{"compound": "monoclinic Fe2As2O7", "space_group": "C2/m, monoclinic", "method": "r2SCAN", "remark": "doubtful: it relaxed to a cell whose proportions differ from the given one's by over 8%", "calculated bandgap energy [eV]": 0.1}
{"compound": "orthorhombic AgCd2GaSe2S2", "space_group": "Fmm2, orthorhombic", "method": "LDA", "calculated bandgap energy [eV]": 0.5}
{"compound": "cubic distrontium silicide", "method": "HSE06", "calculated bandgap energy [eV]": 0.8}
{"compound": "orthorhombic Sr3Ga2SnSi", "space_group": "Imm2, orthorhombic", "method": "r2SCAN", "calculated bandgap energy [eV]": 0.0}
{"compound": "rhombohedral SrAlInSnO6", "space_group": "R3, rhombohedral", "system": "(11-20) in-plane biaxial strain of +1%", "method": "r2SCAN", "calculated bandgap energy [eV]": 3.4}
{"compound": "rhombohedral Ga5PAs3Sb", "space_group": "R3m, rhombohedral", "method": "HSE12s", "calculated bandgap energy [eV]": 0.5}
{"compound": "Sn2PbSSeTe", "space_group": "I4mm", "method": "r2SCAN", "calculated bandgap energy [eV]": 0.2}
{"compound": "tetragonal FrCsAt2", "space_group": "P4/mmm, tetragonal", "system": "(001) in-plane biaxial strain of -0.8%", "method": "SCAN0", "calculated bandgap energy [eV]": 4.5}
{"compound": "monoclinic LiYI4", "space_group": "P2/m, monoclinic", "method": "evGW@r²SCAN", "calculated bandgap energy [eV]": 4.8}
{"compound": "orthorhombic BeZn4Se3Te2", "space_group": "Imm2, orthorhombic", "system": "uniaxially strained by -1.5% along [010], zero transverse strain", "method": "RS-DDH", "calculated bandgap energy [eV]": 2.4}
{"compound": "orthorhombic ZrMoS4", "space_group": "Pmmn, orthorhombic", "system": "uniaxially strained by +3.6% along [100], zero transverse strain", "method": "LDA", "calculated bandgap energy [eV]": 0.0}
{"compound": "tetragonal CdHgZn2Se4", "space_group": "P-42m, tetragonal", "method": "r²SCAN+D3(BJ)+SOC", "calculated bandgap energy [eV]": 0.7}
{"compound": "orthorhombic BeZn4Se4Te", "space_group": "Imm2, orthorhombic", "method": "evGW0@r²SCAN", "calculated bandgap energy [eV]": 2.6}
{"compound": "trigonal Sn6STe5", "space_group": "P-3m1, trigonal", "system": "(10-10) in-plane biaxial strain of -1.5%", "method": "B3LYP", "remark": "doubtful: the cells may differ in a second way, such as a distortion that only some of them made, so their differences needn't come from the stated change", "calculated bandgap energy [eV]": 0.7}
{"compound": "monoclinic ordered Cs0.25Rb0.75I2", "space_group": "Cm, monoclinic", "method": "vdW-DF3-opt2", "calculated bandgap energy [eV]": 1.2}
{"compound": "orthorhombic Hf2Ta2CN2", "space_group": "Imm2, orthorhombic", "method": "HISS", "calculated bandgap energy [eV]": 0.0}